Calculated properties

rhombohedral Au₂Ca₃Ga₇ in R3̄m | r2SCAN meta-GGA | interband ε2 (0.5 eV): 91 | interband ε2 (0.75 eV): 54 | interband ε2 (1 eV): 35 | interband ε2 (1.25 eV): 34 | interband ε2 (1.5 eV): 31 | interband ε2 (2 eV): 22